DFT results

r2SCAN meta-GGA run on ruthenium metal (Ru) (P6_3/mmc, #194), under (11-22)[-1-123] shear, all other stress components relaxed (remark: not checked against measurements; approximate; only a few wavevectors were tested) finished: soft-phonon-limited theoretical strength (true stress) = 16.2 GPa, engineering shear strain at the onset of instability = 7.6 %
r2SCAN meta-GGA run on platinum dialuminide (PtAl2) (Fm-3m, #225), cubic fluorite phase, isotropic in-plane tensile strain in (100), stress-free along the normal (remark: not checked against measurements; approximate; only a few wavevectors were tested) finished: σ_true at first loss of stability (elastic instability) = 17.9 GPa, in-plane equibiaxial strain ΔL/L_0 at which the lattice first becomes unstable = 11.5 %
r2SCAN meta-GGA run on SrF2 (Fm-3m), fluorite-type structure, in shear on (111) along [11-2], other stresses relaxed (remark: not checked against measurements; approximate; only a few wavevectors were tested) finished: soft-phonon-limited theoretical strength (true stress) = 8.65 GPa, engineering shear strain at the onset of instability = 23.2 %
r2SCAN meta-GGA run on titanium aluminide (TiAl) (P4/mmm, #123), CuAu-type (L1₀), relaxed shear in the (001)[100] slip system (remark: not checked against measurements; run without spin, though a magnetic state lies lower at the highest stress; approximate; only a few wavevectors were tested) finished: soft-phonon-limited theoretical strength (true stress) = 17.4 GPa, engineering shear strain at the onset of instability = 19.1 %